Formula; Symmetry; Case; Functional; Remark; Result
trigonal C4TaZr5; P3m1; -; PET-OMat-S (machine-learned potential); -; volume 15.5 Å³/atom
GeSiO4; Cmmm; +1.5% uniaxial strain along [100], other dimensions held; PBE0@PBE; -; theoretical smallest direct gap 5.639 eV
hexagonal Cu6IrPt; P-6m2; -; PBEsol; -; energy of formation 0.03 eV/atom
monoclinic ordered Cd0.5Mg0.5Cl2; C2/m; -; PET-OMAD-S+D3(BJ) (machine-learned potential); -; volume 22.2 Å³/atom
monoclinic MoSSe; C2/m; biaxially strained by +2% in the (100) plane, cell otherwise fixed; r2SCAN+D3(BJ); -; mean electron mass 0.63 m_e
NbZn3; Pm-3m; on the lattice of MnZn3; PBE; -; "elastic constant C44 122.2 GPa; Poisson's ratio (Hill average) 0.283; longitudinal speed of sound in a polycrystal 6.075 km/s; transverse speed of sound in a polycrystal 3.345 km/s; elastic Debye temperature 461.5 K"
Rb2PtC2; P-3m1; -; PW91; doubtful; hole mass (harmonic mean over directions) 0.438 m_e
trigonal CuO6Zn5; P3m1; -; WC; doubtful; density of states within about 0.4 eV of the Fermi level 0.247 states/eV per atom
Be3CdO4; I-42m; -; r2SCAN+rVV10; -; volume 8.7 Å³/atom
cubic CoO6TiY2; Fm-3m; -; PBEsol; -; "density 5.919 g/cm³; mean distance to the nearest neighbour 2.031 Å; lattice constant a 7.531 Å; mean distance from the Y site to its 12 nearest neighbours 2.663 Å"
orthorhombic In2O4Zn; Pnma; 4.5 GPa; HSE06@PBE; -; theoretical smallest direct gap 2.224 eV
orthorhombic O5Ta2; Cmmm; biaxial ε∥ = -1.5%, (010) plane; LAK; doubtful; mean electron mass 0.44 m_e
La2CoCuSb4; P-4m2; -1.5% biaxial strain in the (001) plane; WC; doubtful; largest spin moment on one atom 0.963 μB
Al4P3N; P-43m; -; LDA; -; theoretical band gap 0.49 eV
2H-AlN; -; biaxial ε∥ = +0.8%, (10-10) plane; MEAM (force field); -; "energy relative to the unstrained cell 1.252 meV/atom; mean in-plane stress, positive in tension 2.397 GPa"
cubic AlMo2Nb; Fm-3m; -; MACE-MPA-0 (machine-learned potential); -; volume 16.3 Å³/atom